Formula  Space group  System  Method  Remark  Result
β-Ga2O3  C2/m  vacancy of Ga, on the Ga site with 4 O neighbours at a mean 1.84 Å, net spin 2 μB at charge +1 and 1 μB at charge 0  r²SCAN  the same atoms are lower as another defect; one charge is never the lowest (negative U); the spin is unsure; the host also self-traps holes; from an extrapolated curve; such barriers missed their lab check, and real ones can be far lower  classical hole capture barrier at charge 0 from the configuration coordinate diagram 0.01 eV; Marcus barrier height for hole trapping at the defect with charge 0 0.01 eV
MoO(CH3)Cl(ads) on Mo(110)  -  -  r2SCAN+rVV10//rev-vdW-DF2  the same calculation in rev-vdW-DF2 missed its lab check; some starts fell apart, so it may be short-lived  reaction energy of formation from solid molybdenum and the gases CH4, HCl, H2O and H2 -2.36 eV
zinc-blende Si0.5Ge0.5  -  B–H defect pair (B_Ge–H_i), alloy with ordered site occupancies, energetically preferred defect structure taken separately for each charge  r²SCAN  the pair may not be bound; not checked against measurements  lowest principal value of the elastic dipole tensor for q = -2, EF = E_VBM (positive = expansive) -11.0 eV; middle principal elastic dipole moment at charge -2, Fermi level at VBM (sign convention: positive expands the crystal) -9.9 eV; maximum eigenvalue of the elastic dipole tensor Pij for q = -2 and EF = E_VBM (positive = expansive) -9.8 eV
pair of neutral Y and W atoms in vacuum  -  lowest electronic state found, interaction energy divided by the bare nuclear Coulomb repulsion  scalar-relativistic r2SCAN  not checked against measurements; lacks spin-orbit coupling, which matters here  screening function Φ(R = 1.1 Å) 0.00366; screening function Φ(R = 1.2 Å) 0.00250; screening function Φ(R = 1.3 Å) 0.00169; screening function Φ(R = 1.4 Å) 0.00111; screening function Φ(R = 1.5 Å) 0.000701; screening function Φ(R = 1.6 Å) 0.000422